Simulation summary

Within HSE06 hybrid DFT, the manganese tin germanide Mn16SnGe [C2/m] (+2.4% uniaxial strain along [010]) (remark: doubtful: the average over energy may be far from the value at the Fermi level itself, and can even change the other way) is found to have a density of states N(E) averaged over approximately E_F ± 0.4 eV of 0.496 states/eV per atom.
NbSn2Te3SSe2 [Cm] was studied in rVV10, where its density of states N(E) averaged over approximately E_F ± 0.2 eV equals 0.469 states/eV per atom, its Hill-averaged shear modulus G_H equals 9.27 GPa, its polycrystalline Young's modulus (Hill) equals 24.25 GPa and its ν_H equals 0.308.
Within MACE-MPA-0 (machine-learned potential), Y3Au intermetallic [Cmcm] (remark: without LO-TO splitting) is found to have a highest optical phonon frequency at Γ of 127 cm⁻¹.
YbZn2P2 [P-3m1] was studied in WC, where its calculated energy band gap equals 0.00 eV.